{"compound": "TiSi2", "space_group": "Cmcm, orthorhombic", "system": "Ti vacancy defect", "method": "GGA-PBEsol", "remark": "the same calculation in r2SCAN missed its lab check on diffusion in compounds; a lower path may exist", "energy barrier for migration in the a direction, E_m [eV]": 4.02, "activation energy for diffusion along a (formation + migration), stoichiometric crystal at 300 °C [eV]": 5.07, "activation energy for migration along [010] [eV]": 6.83, "E_f + E_m for diffusion along [010], stoichiometric crystal at 300 °C [eV]": 7.88, "migration barrier along c [eV]": 4.10, "Q∥c (formation plus migration), stoichiometric crystal at 300 °C [eV]": 5.15}